{"formula": "bare TiN(100)", "case": "reaction [C2H5O]* + Mo(cht)(CO)3 → [C2H5O]Mo(cht)(CO)2* + CO (Mo(cht)(CO)3 = tricarbonyl(cycloheptatriene)molybdenum) at a full inhibitor layer of ethanol (bound by EtOH → C2H5O* + ½ H2; 6.7 per nm²), less one molecule per cell,, 1.78 nm² cell", "xc": "optB88-vdW//r2SCAN+rVV10", "remark": "not checked against measurements; a spectator ligand has slipped on or left its metal", "reaction energy from the separated reactants to the adsorbed products [eV]": 1.17, "energy of the separated products relative to the separated reactants [eV]": 1.70}
{"formula": "(101) surface of α-cristobalite SiO2 at a coverage of 4.9 NH2 nm⁻²", "case": "reaction Mo(CO)6 → Mo(CO)5* + CO, simulation cell cross-section 1.63 nm²", "xc": "HSE06-D3(BJ)//r2SCAN+rVV10", "remark": "not checked against measurements; the slab has a lower form; the surface is metastable, as it has a lower form", "reaction energy from the separated reactants to the adsorbed products [eV]": -0.15, "energy of the separated products relative to the separated reactants [eV]": -0.07, "energy required to desorb the gaseous product [eV]": 0.08}
{"formula": "amorphous HfO2 with 6.7 OH/nm²", "case": "reaction [C2H3O2]* + HfCp(OMe)3 → OMe* + [C2H3O2]Hf(C5H5)(OMe)2* (HfCp(OMe)3 = (cyclopentadienyl)trimethoxohafnium) at a full inhibitor layer of acetic acid (bound by AcOH + OH* → C2H3O2* + H2O; 6.7 per nm²), less one molecule per cell,, simulation cell cross-section 1.19 nm²", "xc": "HSE06-D3(BJ)//r2SCAN+rVV10", "remark": "not checked against measurements; one patch of a glass that a learned potential made", "reaction energy from the separated reactants to the adsorbed products [eV]": -1.24}
{"formula": "bare Ru(0001)", "case": "reaction HfCp(NMe2)3 → C11H22HfN3* + H* (by C-H scission; HfCp(NMe2)3 = (cyclopentadienyl)tris(dimethylamido)hafnium) at a full inhibitor layer of butyltrihydroxysilane (bound by Si(nBu)(OH)3 → SiC4H11O3* + ½ H2; 5.1 per nm²), less one molecule per cell,, 1.57 nm² cell", "xc": "optB88-vdW//r2SCAN+rVV10", "remark": "not checked against measurements; a product has no bond to the surface, and might desorb; the reference layer relaxed to a lower form", "reaction energy from the separated reactants to the adsorbed products [eV]": 0.41}
{"formula": "hydrogen-passivated Si0.5Ge0.5(100)-(2×1) surface with a single H on every dimer atom", "case": "reaction GeCl4 → GeCl3* + Cl* (opening one of the surface's Si-Ge bonds), simulation cell cross-section 1.22 nm²", "xc": "optB88-vdW//r2SCAN+rVV10", "remark": "not checked against measurements; one random arrangement of the alloy; other bonds change too", "reaction energy from the separated reactants to the adsorbed products [eV]": 0.01}
{"formula": "Co (0001), bare", "case": "reaction [C4H10O3P]* + HfCl4 → Cl* + [C4H10O3P]HfCl3* at a full inhibitor layer of butylphosphonic acid (bound by BuPO3H2 → PC4H10O3* + ½ H2; 5.4 per nm²), less one molecule per cell,, simulation cell cross-section 1.47 nm²", "xc": "rev-vdW-DF2//r2SCAN+rVV10", "remark": "not checked against measurements", "reaction energy from the separated reactants to the adsorbed products [eV]": -0.91}
{"formula": "Cu (111), bare", "case": "reaction Hf(MeCp)2Me2 → C14H19Hf* + H* (by C-H scission; Hf(MeCp)2Me2 = dimethylbis(methylcyclopentadienyl)hafnium), simulation cell cross-section 1.48 nm²", "xc": "RPBE//r2SCAN+rVV10", "remark": "not checked against measurements", "reaction energy from the separated reactants to the adsorbed products [eV]": 1.71}
{"formula": "W (110), bare", "case": "reaction [C6H12BO2]* + MoCl5 → Cl* + [C6H12BO2]MoCl4* at a full inhibitor layer of pinacolborane (bound by HBpin → BC6H12O2* + ½ H2; 2.7 per nm²), simulation cell cross-section 1.48 nm²", "xc": "rev-vdW-DF2//r2SCAN+rVV10", "remark": "not checked against measurements; other bonds change too", "reaction energy from the separated reactants to the adsorbed products [eV]": -4.23}
{"formula": "bare Mo(110)", "case": "reaction AlCl3 → AlCl* + Cl* + Cl* at a full inhibitor layer of butanethiol (bound by BuSH → C4H9S* + ½ H2; 5.9 per nm²), 1.54 nm² cell", "xc": "optB88-vdW//r2SCAN+rVV10", "remark": "not checked against measurements; the inhibitors move aside, over an unknown barrier", "reaction energy from the separated reactants to the adsorbed products [eV]": 0.51}
{"formula": "silicon (100) surface, 2×1 dimer reconstruction, with one chlorine atom on each dimer atom", "case": "reaction Mo(PhEt)2 → Mo(PhEt)* + PhEt (Mo(PhEt)2 = bis(ethylbenzene)molybdenum), simulation cell cross-section 1.18 nm²", "xc": "HSE06-D3(BJ)//r2SCAN+rVV10", "remark": "not checked against measurements; a structure isn't fully relaxed", "energy of the separated products relative to the separated reactants [eV]": 1.00}
{"formula": "native oxide of molybdenum, modeled as amorphous MoO3 with 4.1 OH per nm²", "case": "reaction [C2H5O]* + MoO2Cl2 → Cl* + [C2H5O]MoO2Cl at a full inhibitor layer of ethanol (bound by EtOH + OH* → C2H5O* + H2O; 3.4 per nm²), simulation cell cross-section 1.46 nm²", "xc": "optB88-vdW//r2SCAN+rVV10", "remark": "not checked against measurements; one patch of a glass that a learned potential made", "reaction energy from the separated reactants to the adsorbed products [eV]": -0.79, "energy of the separated products relative to the separated reactants [eV]": 0.19}
{"formula": "bare Ge(100), with buckled dimers (p(2×2))", "case": "reaction Si2H6 → SiH3* + SiH3*, 1.28 nm² cell", "xc": "optB88-vdW//r2SCAN+rVV10", "remark": "not checked against measurements", "reaction energy from the separated reactants to the adsorbed products [eV]": -1.49}
{"formula": "bare Ir(111)", "case": "reaction HfCp(NMe2)3 → Hf(NMe2)3* + C5H5* (HfCp(NMe2)3 = (cyclopentadienyl)tris(dimethylamido)hafnium), 1.02 nm² cell", "xc": "RPBE//r2SCAN+rVV10", "remark": "not checked against measurements", "reaction energy from the separated reactants to the adsorbed products [eV]": 0.81}
{"formula": "clean c-TaN(100), distorted", "case": "reaction Ru(dmbd)(CO)3 → Ru(dmbd)(CO)2* + CO* (Ru(dmbd)(CO)3 = tricarbonyl(2,3-dimethylbutadiene)ruthenium), simulation cell cross-section 1.54 nm²", "xc": "optB88-vdW//r2SCAN+rVV10", "remark": "not checked against measurements; a structure isn't fully relaxed; its electronic state is in doubt; the ideal slab's distortion is peculiar to this cell", "adsorbed-product state energy with respect to the isolated reactants (with annealing of the surface) [eV]": -2.69}
{"formula": "bare β-Mo2N(001)", "case": "reaction MoCl5 → MoCl4* + Cl*, simulation cell cross-section 1.44 nm²", "xc": "r2SCAN+rVV10", "remark": "not checked against measurements; its electronic state is in doubt; r2SCAN+rVV10's magnetism here may be an artefact; the slab has a lower form", "adsorbed-product state energy with respect to the isolated reactants (with annealing of the surface) [eV]": -7.79}
{"formula": "amorphous Al2O3 with 7.2 OH per nm²", "case": "reaction O-H* + MoCl5 → O-MoCl4* + HCl at a full inhibitor layer of phenylphosphonic acid (bound by PhPO3H2 + OH* → PC6H6O3* + H2O; 3.6 per nm²), 1.11 nm² cell", "xc": "optB88-vdW//r2SCAN+rVV10", "remark": "not checked against measurements; one patch of a glass that a learned potential made; other bonds change too; the slab has a lower form", "reaction energy from the separated reactants to the adsorbed products [eV]": 1.84, "energy of the separated products relative to the separated reactants [eV]": 1.94}
{"formula": "(0001)-oriented wurtzite ZnO with a hydroxyl-terminated surface carrying 5.6 bridged OH groups/nm²", "case": "reaction O-[C3H9Si]* + Hf(NMe2)4 → O-Hf(NMe2)3* + [C3H9Si]NMe2 (Hf(NMe2)4 = tetrakis(dimethylamido)hafnium) at a full inhibitor layer of (dimethylamino)trimethylsilane (bound by SiMe3(NMe2) + H* → SiC3H9* + C2H7N; 2.8 per nm²), simulation cell cross-section 1.44 nm²", "xc": "rev-vdW-DF2//r2SCAN+rVV10", "remark": "not checked against measurements; the polar slab has an unscreened field", "reaction energy from the separated reactants to the adsorbed products [eV]": 1.96}
{"formula": "wz-CoO(0001) with 5.7 bridging OH nm⁻², as a model of the native oxide on cobalt", "case": "reaction Ru(PhEt)(Et-chd) → C16H21Ru* + H* (by C-H scission, and then H2O leaves to the gas, taking the surface's OH with it; Ru(PhEt)(Et-chd) = (1-ethyl-1,4-cyclohexadiene)(ethylbenzene)ruthenium), simulation cell cross-section 1.40 nm²", "xc": "optB88-vdW//r2SCAN+rVV10", "remark": "not checked against measurements; this method nearly closes the oxide's gap", "reaction energy from the separated reactants to the adsorbed products [eV]": -0.46, "energy of the separated products relative to the separated reactants [eV]": 0.47, "energy required to desorb the gaseous product [eV]": 0.93}
{"formula": "amorphous Si3N4 with surface densities of 4.3 NH2 and 4.3 NH per nm²", "case": "reaction N-H* + Rh(acac)3 → N-Rh(acac)2* + Hacac (Rh(acac)3 = tris(acetylacetonato)rhodium), simulation cell cross-section 2.33 nm²", "xc": "ωB97M-V//r2SCAN+rVV10", "remark": "not checked against measurements; its edge-sharing tetrahedra may be unusually reactive; one patch of a glass that a learned potential made; the slab has a lower form", "reaction energy from the separated reactants to the adsorbed products [eV]": -0.31, "energy of the separated products relative to the separated reactants [eV]": 1.15, "energy required to desorb the gaseous product [eV]": 1.46}
{"formula": "rutile SnO2(110) with 4.7 nm⁻² terminal OH and 4.7 nm⁻² bridging OH", "case": "reaction Ru(dmbd)(CO)3 → Ru(dmbd)(CO)2* + CO (Ru(dmbd)(CO)3 = tricarbonyl(2,3-dimethylbutadiene)ruthenium), simulation cell cross-section 1.29 nm²", "xc": "r2SCAN+rVV10", "remark": "not checked against measurements; sensitive to the slab's thickness", "reaction energy from the separated reactants to the adsorbed products [eV]": 0.63, "energy of the separated products relative to the separated reactants [eV]": 0.73, "energy required to desorb the gaseous product [eV]": 0.10}